Calculated properties

amorphous InGaZnO4 of low density (5.53 g/cm³), In atom (bonded to 6 O; 3.34 Å from the defect) at an O vacancy (charge +2; the missing O was bonded to 2 In and 2 Zn; nearest metals In at 2.0 Å, Zn at 2.5 Å, In at 2.6 Å, Zn at 3.1 Å and Zn at 3.3 Å)
functional: LAK on r2SCAN geometries
remark: such values missed their lab check, which had only other elements; a learned potential made the glass; includes a lasting rearrangement of the glass
quadrupole coupling C_Q of ¹¹⁵In: -267 MHz